[vdW-DF2] SiMe3(OH) adsorbed on Ir(111), with a quarter layer of O in fcc hollows (2×2), adsorbed without dissociation, 0.98/nm² (remark: not checked against measurements): E_ads (negative for stable adsorption) = -0.78 eV
[PBEsol on HSE06 geometries] monoclinic hafnium(IV) oxide (#14), fluorine-aluminum pair (Fᵢ–Al_Hf), charge -1, spin 1/2, about C1 symmetry, nucleus: F with 3 Hf at 2.12 to 2.66 Å and 3 O at 2.36 to 2.42 Å, part of the defect, 2.36 Å from the atom with the most spin (remark: this charge is never the stable one; in a test radical the isotropic part was over 25% off the all-electron value): a_iso(¹⁹F) = -6.77 MHz, ¹⁹F dipolar hyperfine coupling T (A∥ = A_iso + 2T) = 4.80 MHz
[B3LYP-D4/C-PCM with no outer waters] [Co(C₂H₅O₇P₂)(H₂O)₄]⁻ dissolved in water, octahedral, quartet, ligand bound by 2 phosphoryl O, protonated at alcohol O and phosphoryl O; ligand, in any protonation state: 1-hydroxyethane-1,1-diphosphonate: shortest bond length from Co to the ligand's phosphoryl O = 2.047 Å, longest bond length from Co to the ligand's phosphoryl O = 2.104 Å, shortest Co–OH2 bond length = 2.151 Å, longest Co–water bond distance = 2.169 Å
[ωB97X-D3(BJ)] the transition state of the gas-phase protolysis SnCl4 + HI → SnCl3I + HCl, singlet path: r(Sn–Cl) for the bond being broken = 2.49 Å, MBO of the breaking Sn–Cl bond = 0.65, r(H–I) for the bond being broken = 1.86 Å, MBO of the breaking H–I bond = 0.51, length of the forming Sn–I bond = 2.88 Å, MBO(Sn···I) for the bond being formed = 0.66